Simulation summary

bilayer of α-In2Se3 (fourfold side up) on α-In2Se3 (fourfold side down) midway between AbBcA BaCcB and AbBcA CbAaC stacking, sites lettered from the bottom, anions in capitals, doped by two symmetric gates, carriers at 300 K, atoms held fixed by rev-vdW-DF2 (remark: not checked against measurements) → electronic free energy relative to AbBcA BaCcB stacking with 3×10¹³ holes per cm² 24.05 meV per unit cell, electronic free energy relative to AbBcA BaCcB stacking with 1×10¹³ holes per cm² 24.10 meV per unit cell, electronic free energy relative to AbBcA BaCcB stacking with 0.3×10¹³ holes per cm² 24.04 meV per unit cell, electronic free energy relative to AbBcA BaCcB stacking with no carriers 24.01 meV per unit cell, electronic free energy relative to AbBcA BaCcB stacking with 0.3×10¹³ electrons per cm² 24.03 meV per unit cell, electronic free energy relative to AbBcA BaCcB stacking with 1×10¹³ electrons per cm² 24.00 meV per unit cell